Simulation summary

We ran r2SCAN on HSE06 geometries on Co incorporated on the Si sublattice in zinc-blende Si₀.₅Ge₀.₅ in F4̄3m, #216 (ordered alloy, S = 1 center, net charge -1, symmetry ~Cs) and found that its total spin population on the Co atoms is 1.89 electrons, its total spin population on the Ge atoms is 0.01 electrons and its total spin population on the Si atoms is 0.10 electrons.
We ran PBEsol on HSE06 geometries on Co incorporated on the Ti sublattice in anatase titania in I4₁/amd, #141 (-1 charge state, spin-2, near-Cs symmetry) and found that its total spin population on the Co atoms is 2.90 electrons, its total spin population on the O atoms is 0.94 electrons and its total spin population on the Ti atoms is 0.16 electrons.
When Co incorporated on the La sublattice in A-type lanthanum(III) oxide (+3 charge state, S = 5/2, symmetry close to Cs) is calculated with HSE06 hybrid DFT (remark: a lower, rearranged state exists), the total spin population on the Co atoms is 3.25 electrons, the total spin population on the La atoms is 0.02 electrons and the total spin population on the O atoms is 1.73 electrons.